According to rev-vdW-DF2//r2SCAN+rVV10, the reaction SrBr* + F* + HBr(g) → SrBr2* + HF(g) at a top Sr atom (originally bonded to 7 F) on SrF2(111) surface (1.29 nm² surface cell) (remark: not checked against measurements; a state may be metastable) has a reaction energy of the ligand's uptake of -0.06 eV.
According to LAK on r2SCAN geometries, an O atom (bonded to 2 Ga and 1 Zn at 1.81 to 1.98 Å) in amorphous Ga-Zn-O with Ga:Zn = 1:1 (undefected host, quenched structure no. 3) (remark: such values missed their lab check; a learned potential made the glass) has a quadrupole coupling C_Q of ¹⁷O of 4.77 MHz.
According to r2SCAN ΔSCF, the O atom (of those within 4 Å) whose 1s level changes most at interstitial H (charge -1) in amorphous mixed oxide of indium, gallium and zinc in the atomic proportions 1:3:2 (remark: not checked against measurements; a learned potential made the glass; without the cell's charged background, about 0.2 eV higher per unit of positive charge; some sites aren't minima in HSE06; some sites include a lasting rearrangement of the glass; most sites probably have a lower form) has a core-level O 1s binding-energy shift (relative to its element's mean in the defect-free film, mean over the 6 sites where it's bonded to 1 In, 1 Ga and 1 Zn) of -0.73 eV and a core-level O 1s binding-energy shift (relative to its element's mean in the defect-free film, mean over the 4 sites where it's bonded to 1 In, 1 Ga and 2 Zn) of -0.48 eV.
At the r2SCAN+rVV10//rev-vdW-DF2 level, the reaction Sc(Me-amd)3(g) + 3 AlH3(N(CH3)3)(g) → Al3Sc(s) + 3 N(CH3)3(g) + 3 CH3CHNCH3(g) + 3 HCN(g) + 6 H2(g) (Me-amd: N,N'-dimethylacetamidinate) (remark: this method missed its lab check, putting depositions too far uphill) shows a reaction free energy with each gas at 1 bar (300 °C) of -0.51 eV.
At the CCSD(T)//ωB97X-D3(BJ) level, the gas-phase protolysis Ru(NH2)F4 + NH3 → Ru(NH2)2F3 + HF (remark: the same calculation in ωB97M-V missed its lab check on transition metals' reaction enthalpies) shows a reaction enthalpy at 298 K of -70.4 kJ/mol.
According to HSE06 on r2SCAN+rVV10 geometries, Hf0.25Zr0.75O2 in the tetragonal P42/nmc structure with Mg replacing 6.25% of the cations, charge-balanced by vacancies on 3.12% of the O sites (stress-free, Zr23Hf7Mg2O62 SQS supercell, one configuration) (remark: the same calculation in r2SCAN+rVV10 missed its lab check) has an energy relative to the polar Pca21 phase of -1.3 meV per formula unit.
According to DFT-PBEsol, monoclinic P21/c Hf0.5Zr0.5O2 co-doped with Ge (3.12%) and Ce (3.12%) on the cation sublattice (stress-free, Hf15Zr15GeCeO64 SQS supercell, one configuration) has a mean static permittivity (at fixed strain) of 19.9, a lowest principal static permittivity (at fixed strain) of 16.7, a middle principal static permittivity (at fixed strain) of 20.3 and a highest principal static permittivity (at fixed strain) of 22.7.
According to rev-vdW-DF2, H2O2 adsorbed on the MeCp-precovered Rh(111) surface (1.9 MeCp/nm²) (surface cell area 1.57 nm²) has a net Bader charge on the adsorbate of -0.11 e, a work function change on adsorption of 0.16 eV and a highest harmonic wavenumber of the adsorbate of 3295 cm-1.
At the HSE06 on r2SCAN geometries level, magnesium on the aluminum sublattice at the Al-core 30° Shockley partial dislocation in AlSb (F-43m) (Burgers vector 1/6⟨112⟩, line along ⟨110⟩, glide plane (111), core structure: glide set, with its core atoms paired along the line, one defect per 17.5 Å of line) (remark: the same calculation in r2SCAN missed its lab check in Si; includes the potential of a charged line, which depends on the cell) shows a binding energy to the dislocation (positive if they attract, Fermi level 0.28 eV above the valence band) of 0.92 eV and a binding energy to the dislocation (positive if they attract, Fermi level 1.35 eV above the valence band) of 0.15 eV.
According to DFT-r2SCAN, B on C's site next to B on Si's site in 3C-SiC (F-43m) (3C polytype, charge +1, C3v symmetry, local vibrational mode: the highest of 2, degenerate, in a phonon gap) (remark: its lab check passed, but had no case like this; a nearby empty level may soften the modes too much; may depend on the cell's size and k-points) has a harmonic wavenumber of 682 cm-1 and a harmonic wavenumber (¹⁰B in place of ¹¹B at both of the defect's B) of 688 cm-1.
At the r2SCAN+rVV10 level, GaN(0001) with F:Ga(top) = 3:4 after 7.6 HF per nm² have adsorbed (1.05 nm² surface cell) (remark: a rebuilt layer, which a real surface needn't reach; the polar slab has an unscreened field) shows a mean Bader charge before the modification (surface N bonded to 1 H of the added atoms) of -1.67 e, a mean Bader charge after the modification (surface N bonded to 1 H of the added atoms) of -1.48 e, a mean length of the intact back bonds to Ga before the modification (surface N bonded to 1 H of the added atoms) of 1.911 Å and a mean length of the intact back bonds to Ga after the modification (surface N bonded to 1 H of the added atoms) of 1.949 Å.
According to PBEsol on r2SCAN geometries, Cu diffusion via vacancies in Ni2Si (Pnma) (Ni sublattice, paired with V_Ni, lattice parameters b < a < c) (remark: not checked against measurements) has a solute-vacancy binding energy (positive if they attract) of 0.08 eV.
According to DFT-r2SCAN, an O atom (bonded to 1 In and 2 Ga; 3.54 Å from the defect) at interstitial H (charge -1; as H on metal; nearest metals Ga at 1.6 Å, Ga at 2.1 Å, In at 3.1 Å, Ga at 3.3 Å and Ga at 3.4 Å) in amorphous In-Ga-Zn oxide (In:Ga:Zn = 1:4:1) (remark: such values missed their lab check; a learned potential made the glass; usually not the lowest form at this charge; includes a lasting rearrangement of the glass) has a quadrupole coupling C_Q of ¹⁷O of 3.78 MHz and a field-gradient asymmetry η of 0.80.
At the HSE06 ΔSCF on r2SCAN geometries level, La on Hf's site next to Y on Zr's site in HfZrO4 (Pc) (polar orthorhombic phase, Hf and Zr in alternate (001) planes, charge 0, atom: Hf with 8 O at 1.99 to 2.64 Å, 3.4 Å from the defect) (remark: such values missed their lab check, which had only other elements; the frozen core may make Hf's shifts 10 to 20% too large) shows a core-level Hf 4f binding-energy shift (relative to the perfect crystal) of 0.02 eV.
At the DFT-PBEsol level, S substituting for Si at the coincidence interface of tetragonal MoSi2(110) with TiN(001) (one solute atom per 1.06 nm², matched at 6:12 surface cells, rotated by 1.7°, TiN strained by 2.7% and -3.8%) (remark: the same calculation in r2SCAN missed its lab check; an idealized interface, with no sites tried inside the TiN) shows a Rice-Wang change in the work of separation per solute atom (negative if embrittling) (solute on the TiN fracture surface) of 1.02 eV.
According to rev-vdW-DF2, MoOF4* + B* → MoOF3* + BF* over Mo(110) at an B precoverage of 23.2 per nm² (surface cell area 1.12 nm²) (remark: this method missed its lab check on clean surfaces' barriers; the barrier may be too high, as the path starts above the reactants' lowest state; the barrier may be too low, as DFT didn't follow the whole path; DFT didn't follow the whole path) has an activation barrier from the separately adsorbed reactants of 0.84 eV.
According to DFT-r2SCAN, an O atom (bonded to 4 In; 2.77 Å from the defect) at an O vacancy holding one H (charge +1; as H on metal; the missing O was bonded to 3 In and 1 Zn; nearest metals In at 2.2 Å, In at 2.3 Å, Zn at 2.5 Å, In at 2.6 Å and Ga at 3.3 Å) in amorphous mixed oxide of indium, gallium and zinc in the atomic proportions 4:1:1 (remark: such values missed their lab check; a learned potential made the glass) has a quadrupole coupling C_Q of ¹⁷O of 2.69 MHz and a field-gradient asymmetry η of 0.72.
According to HSE06 on r2SCAN geometries, an O atom (bonded to 3 Ga; 2.73 Å from the defect) at an O vacancy with one H 3.9 Å away (charge -1; as H on metal; the missing O was bonded to 2 Ga and 2 Zn; the metals nearest to the vacant site are Ga at 1.4 Å, Ga at 1.7 Å, Ga at 2.1 Å, Ga at 3.0 Å and Ga at 3.6 Å) in amorphous Ga-Zn oxide (Ga:Zn = 5:1) (remark: such values missed their lab check; a learned potential made the glass; metals trap two of the electrons) has a quadrupole coupling C_Q of ¹⁷O of 6.17 MHz.
According to HSE06 on r2SCAN geometries, an In atom (bonded to 5 O and 1 H; to 6 O without the defect; 2.07 Å from the defect) at an O vacancy holding one H (charge -1; as H on metal; the missing O was bonded to 3 In and 1 Ga; nearest metals In at 1.9 Å, Ga at 2.1 Å, In at 2.1 Å, In at 2.6 Å and In at 3.3 Å) in amorphous In-Ga-O with In:Ga = 2:1 (remark: such values missed their lab check, which had only other elements; a learned potential made the glass; the structure isn't a minimum in HSE06; it may ionize in a larger cell; metals trap two of the electrons, and in HSE06 such forms are almost never as stable as charge +1) has a quadrupole coupling C_Q of ¹¹⁵In of -217 MHz.
At the DFT-HSE06 level, an N vacancy near the interface of Si3N4 on the polar faces of GaN (2.2 Å into the amorphous Si3N4 from interface 2, the N face, (000-1), of GaN against Si3N4, at a site bonded to 3 Si) (remark: one site in one model; one charge is only metastable; not converged with the cell's size; this method missed its lab check) shows a transition level above valence band of GaN (+1/0) of 3.40 eV, a transition level below conduction band of GaN (+1/0) of -0.19 eV, a transition level above valence band of amorphous Si3N4 (+1/0) of 3.06 eV and a transition level below conduction band of amorphous Si3N4 (+1/0) of 1.39 eV.
At the RPBE//r2SCAN+rVV10 level, the ligand transfer F* + Ga(CH3)3 → CH3* + GaF(CH3)2, which hands CH3 to a top Zr atom (originally bonded to 6 F) on (-111) crystal plane of beta-phase ZrF4, as a surface (1.80 nm² surface cell) (remark: r2SCAN+rVV10 missed its lab check on barriers; a higher saddle may lie on the way; a lower path may exist) shows an activation barrier (from the adsorbed state) of 0.74 eV, a transition-state energy (relative to the separated reactants) of 0.97 eV and a reverse barrier (from the adsorbed products) of 0.41 eV.
At the DFT-r2SCAN level, bulk GaSb (F-43m) in which Zn substitutes for 6.25% of the Ga (N_Zn = 1.1×10²¹ cm⁻³) (neutral dopants in a periodic supercell, lattice constants fixed at the undoped r2SCAN+rVV10 values, without SOC) (remark: not checked against measurements) shows a number of free holes per dopant of 1.
At the DFT-r2SCAN level, an O vacancy near the interface of amorphous Al2O3 on bixbyite In2O3(001) (3.0 Å into the amorphous Al2O3 from interface 1, at a site bonded to 3 Al, Fermi level at the VBM of bixbyite In2O3, against O2 molecules) (remark: one site in one model; not checked against measurements) shows a formation energy (charge +1) of 4.31 eV and a formation energy (charge 0) of 6.44 eV.
According to ωB97X-D3(BJ), the saddle point for the gas-phase Sn(C2H5)2(CH3)2 + Zn(C2H5)2 → Sn(C2H5)3(CH3) + Zn(C2H5)(CH3) ligand-exchange reaction (reaction path with spin multiplicity 1) has a Zn-C distance (forming bond) of 2.11 Å and a Zn-C Mayer bond order (forming bond) of 0.66.
At the DFT-PBEsol level, the band of the Si-O stretch of O bonded to Al and Si (mixed with the Al-O stretch of O bonded to Al and Si; one mode per cell) at the reacting site after the step O-H* + SiMe3(NMe2) → O-SiMe3* + HNMe2 on (10-10) surface of AlN with one OH group bonded to each outermost aluminum and one hydrogen atom to each outermost nitrogen (cell area 0.9 nm²) (remark: not checked against measurements; the product may have lower forms) shows an infrared intensity (per cell, field normal to the surface) of 230 km/mol.
At the DFT-PBEsol level, the 8-formula-unit BaTiO3 perovskite supercell with 4 La substituted for Ba and 4 Ga for Ti (one SQS, relaxed to zero stress, SG Cc, axes pseudocubic with a ≤ b ≤ c, single-domain state at 0 K, constant-strain) (remark: the same calculation in r2SCAN+rVV10 missed its lab check; the cell is polar, so this may be a frozen ferroelectric's response) shows a lowest principal static permittivity of 58.4, a middle principal static permittivity of 80.0 and a highest principal static permittivity of 91.0.
According to r2SCAN+rVV10, Hf0.5Zr0.5O2 in the polar orthorhombic Pca2_1 structure with La replacing 6.25% and Gd replacing 6.25% of the cations, charge-balanced by vacancies on 3.12% of the O sites (stress-free, Hf14Zr14La2Gd2O62 SQS supercell, one configuration) has a density of 8.017 g/cm³ and an effective polar phonon frequency of 285 cm-1.
At the LDA on r2SCAN+rVV10 geometries level, a free-standing (101) film of 6 cation layers cut from tetragonal (P42/nmc) ZrO2 (indexed on a 3.6 × 3.6 × 5.2 Å cell, bare, doped with 2 Lu for Zr and 1 O vacancy per 45 Å² cell, dopants in the second cation layer) (remark: the same calculation in r2SCAN+rVV10 missed its lab check; the doped film is only metastable with the dopants in the middle) shows a segregation energy from the film's middle (negative if favorable) of -0.414 eV per Lu.
According to r2SCAN+rVV10, a 6-atom Co cluster on α-cristobalite SiO2(101) with 4.9 Si-H per nm² (lowest form found, unreacted with the surface) (remark: this method missed its lab check; rests on an intact structure that is metastable against reacting with the surface; the reference is hcp Co, though this method puts fcc lower) has an energy per atom relative to the bulk metal of 2.24 eV.
At the RPBE//rev-vdW-DF2 level, HCOO on Ir(211) with 1.6 hfac nm⁻² preadsorbed (1.82 nm² cell, hfac: hexafluoroacetylacetonate) (remark: the same calculation in rev-vdW-DF2 missed its lab check on clean surfaces) shows a formation energy (against H2O(g), CH4(g) and H2(g)) of 1.31 eV.
According to DFT-r2SCAN, TiN (Fm-3m) (under (111)[11-2] shear, all other stress components relaxed) has a true shear stress (at 1.4% shear strain) of 3.14 GPa, a true shear stress (at 3.5% shear strain) of 7.74 GPa, a true shear stress (at 7% shear strain) of 15.1 GPa, a true shear stress (at 10.5% shear strain) of 22.4 GPa and a true shear stress (at 14% shear strain) of 28.8 GPa.
At the DFT-r2SCAN level, an In atom (neighbours O at 2.10, 2.10, 2.20, 2.21, 2.26 and 2.34 Å; nearest metal Ga at 3.08 Å; 4.64 Å from the defect) at an O vacancy holding one H (charge 0; as H on metal; the missing O was bonded to 1 In and 2 Ga; nearest metals Ga at 1.7 Å, In at 2.1 Å, Ga at 2.4 Å, In at 3.0 Å and Ga at 3.6 Å) in amorphous In-Ga-O with In:Ga = 1:2 (remark: not checked against measurements; a learned potential made the glass; it may ionize in a larger cell; this method's Ga and In couplings were 30 to 70% too small in two measured radicals; the isotropic part lacks core polarization; this form is never the stable one in HSE06) shows an isotropic ¹¹⁵In hyperfine coupling of 101 MHz, a principal ¹¹⁵In hyperfine value (smallest in size) of 98.0 MHz, a principal ¹¹⁵In hyperfine value (middle in size) of 99.0 MHz and a principal ¹¹⁵In hyperfine value (largest in size) of 106 MHz.